DFT results

## orthorhombic Zn₃Y₆Al₂In (space group Immm)
PET-OMat-S (machine-learned potential) results
energy of formation: -0.43 eV per atom

## chalcopyrite cadmium silicon diarsenide
DFT (PBEsol) results
energy of formation: -0.09 eV per atom
experimental value: formation enthalpy = -74.5 kJ/mol

## rhombohedral Li₂TiI₆ (space group R-3)
rev-vdW-DF2 results
remark: doubtful: it includes the strain energy of another functional's geometry
energy of formation: -1.26 eV per atom

## tetragonal beryllium selenate (space group I-4)
DFT-LDA results
energy of formation: -1.55 eV per atom
experimental value: BeSeO4 (phase not stated): formation enthalpy = -890.36 kJ/mol (298.15 K)

## orthorhombic PtPdAg₄ (space group Pmmm)
r2SCAN meta-GGA results
energy of formation: -0.05 eV per atom

## monoclinic Rh₂CoNi (space group C2/m)
r2SCAN meta-GGA results
energy of formation: 0.03 eV per atom

## Mg2Cd2ZnS5 (space group Cm)
HSE06 hybrid DFT results
energy of formation: -1.13 eV per atom

## tetragonal ZrZnAg (space group I4mm)
r2SCAN meta-GGA results
energy of formation: -0.12 eV per atom

## rhombohedral Ga₂Al₅As₄Sb₃ (space group R3m)
r2SCAN meta-GGA results
energy of formation: -0.41 eV per atom

## triclinic ScAl₄Sb₃P₂ (space group P1)
PET-OMat-S (machine-learned potential) results
energy of formation: -0.34 eV per atom

## GaPO4 (space group F-43m)
HSE06 hybrid DFT results
energy of formation: -2.27 eV per atom
experimental value: GaPO4 (trigonal, P3121): formation enthalpy = -1413 kJ/mol, or -2.441 eV/atom

## monoclinic PtPdS₄ (space group P2₁/c)
TM results
remark: doubtful: it includes the strain energy of another functional's geometry
energy of formation: -0.29 eV per atom

## trigonal CaZnO₂ (space group P3₁21)
optB86b-vdW results
energy of formation: -2.32 eV per atom

## rhombohedral W₂CSe₂ (space group R-3m)
rVV10 results
energy of formation: -0.11 eV per atom

## tetragonal TaTiSb (space group P4/nmm)
HSE06 hybrid DFT results
energy of formation: -0.19 eV per atom

## orthorhombic Li₂TaNbO₆ (space group Amm2)
vdW-DF2 results
energy of formation: -2.87 eV per atom

## tetragonal Ta₃In (space group P4/mmm)
r2SCAN+SOC results
energy of formation: 0.00 eV per atom

## orthorhombic Be₃CdSe₂Te₂ (space group Fmm2)
DFT (PBEsol) results
energy of formation: -0.48 eV per atom

## tetragonal HfWGe₂Si₂ (space group P4mm)
PET-OMAD-S (machine-learned potential) results
energy of formation: -0.33 eV per atom

## monoclinic TlSbBr₆ (space group C2/m)
DFT (PBEsol) results
energy of formation: -0.64 eV per atom

## Rh2GaGe (space group Fm-3m)
revTPSS results
energy of formation: -0.59 eV per atom

## KBaAs (space group P63/mmc)
optPBE-vdW results
energy of formation: -0.88 eV per atom

## hexagonal MoNi₂ (space group P6/mmm)
rMS-RPBEl results
energy of formation: -0.05 eV per atom

## stannite AZTS
r2SCAN meta-GGA results
energy of formation: -0.48 eV per atom

## rhombohedral Sn₂AsSe (space group R-3m)
MACE-MPA-0 (machine-learned potential) results
energy of formation: -0.23 eV per atom

## monoclinic LuBS₃ (space group C2/m)
PET-OMAD-S (machine-learned potential) results
energy of formation: -1.03 eV per atom

## LaZnGa2 (space group P4/mmm)
WC results
energy of formation: -0.38 eV per atom

## rhombohedral Zr₃N₂ (space group R-3c)
r2SCAN meta-GGA results
energy of formation: -1.59 eV per atom

## wurtzite gallium monophosphide (space group P6₃mc)
rSCAN results
energy of formation: -0.51 eV per atom
experimental value: GaP (sphalerite, F-43m): formation enthalpy = -24.4 kcal/mol (298 K, dissociation pressure)

## monoclinic TiTeS (space group Cm)
MACE-MPA-0 (machine-learned potential) results
remark: doubtful: it includes the strain energy of another functional's geometry
energy of formation: -0.93 eV per atom

## monoclinic NaFeS₂ (space group C2/m)
MS0 results
remark: not the ground state; doubtful: it relaxed to a cell whose proportions differ from the given one's by over 8%
energy of formation: -0.58 eV per atom

## YGaH6 (space group R-3m)
r2SCAN meta-GGA results
energy of formation: -0.05 eV per atom